Simulation summary

Calculations on K2RuBr6 (C2/m) with r2SCAN+rVV10 yield a valence-band separation E_v1 − E_v2 within the VBM spin channel of 0.08 eV. With DFT-r2SCAN, we obtain for Ti2RhSn (P4/mmm) a L* of 78, a CIELAB a* of 0.00, a CIELAB b* of 9 and a colour coordinate C* (CIELAB) of 9. With DFT-r2SCAN, we obtain for SrRhPdSb2 (P4/nmm) an ε′(633 nm) of -5.8 and an ε_2 at 633 nm of 6.4. Calculations on β-potassium carbonate with DFT-r2SCAN yield a nearest-neighbour C–O distance of 1.29 Å and a nearest-neighbour K–O distance of 2.63 Å. Calculations on In15SnO24 (R-3) with DFT-r2SCAN yield a stiffness matrix element C11 of 253 GPa, a stiffness matrix element C12 of 126 GPa, a stiffness matrix element C13 of 123 GPa, a stiffness matrix element C33 of 245 GPa, a stiffness matrix element C44 of 61.7 GPa and a stiffness matrix element C14 of 0.5 GPa. With r2SCAN+rVV10, we obtain for K2BiPuS4 (P2/m) a net spin moment of 0.00 Bohr magnetons per atom. Calculations on ErCoGe2 (Cmcm) with DFT-r2SCAN yield an Er 5d orbital occupancy per atom of 2.2, an Er 5d-band center vs. E_F (occupied states) of -2.96 eV, a Co 3d orbital occupancy per atom of 8.0, a Co 3d-band center vs. E_F (occupied states) of -1.66 eV, a Ge 4s orbital occupancy per atom of 1.3 and a Ge 4s-band center vs. E_F (occupied states) of -9.25 eV. With r2SCAN+rVV10 shifted to the HSE06 gap, we obtain for C26H30N8NiS4 (P-1) a computed excess of the optical onset over the energy gap of 0.20 eV, a direct-transition absorption onset at α = 10 × 10⁴ cm⁻¹ of 2.64 eV, an α at 589 nm (direct transitions only) of 0.00 per μm and a maximum theoretical PV efficiency for a 0.5-micrometer-thick absorber (direct absorption only) of 6.4 %. With DFT-r2SCAN, we obtain for Ge2ON2 (Imm2) a m_e* of 0.34 m₀. Calculations on Ir2CoSi (Cmcm) with DFT-r2SCAN yield a stiffness matrix element C44 of 119 GPa, a stiffness matrix element C55 of 114 GPa and a stiffness matrix element C66 of 77.6 GPa. Calculations on Ba3Pd2Ga3 (Cmcm) with DFT-r2SCAN yield a mean Bader atomic volume of barium of 29.5 Å³, a mean Bader atomic volume of palladium of 26.5 Å³ and a mean Bader atomic volume of gallium of 26.8 Å³. With r2SCAN+rVV10, we obtain for cadmium diarsenide (CdAs2) (Pna21) a m_e* of 0.26 m₀. When CdAs2 (I4122) is measured, the electron mass is 0.2 m_e. Calculations on FrRaNbS4 (P21/m) with r2SCAN+rVV10 yield a mean Bader atomic volume of francium of 43.3 Å³, a mean Bader atomic volume of radium of 30.9 Å³, a mean Bader atomic volume of niobium of 14.1 Å³ and a mean Bader atomic volume of sulfur of 35.6 Å³. With DFT-r2SCAN, we obtain for MoPd7 (I4/mmm) an unscreened plasma frequency of 3.83 eV, an rms band velocity at the Fermi level of 3.25 ×10⁵ m/s, a λ × ρ_0 of 12.2 ×10⁻¹⁶ Ω m², a lowest plasma frequency ω_p of 3.49 eV, a max. plasma freq. of 3.98 eV and a product of bulk resistivity and mean free path (ρ_0λ) along the optimal axis of 11.4 ×10⁻¹⁶ Ω m². With DFT-r2SCAN, we obtain for LaSiP (Cmcm) a La-5d N(E_F) per eV per La atom of 0.27, a La-4f N(E_F) per eV per La atom of 0.074, a Si-3p N(E_F) per eV per Si atom of 0.15 and a P-3p N(E_F) per eV per P atom of 0.070. Calculations on Mg6InSn (P4/mmm) with DFT-r2SCAN yield a Sn 5p orbital occupancy per atom of 4.2 and a Sn 5p-band center vs. E_F (occupied states) of -2.74 eV.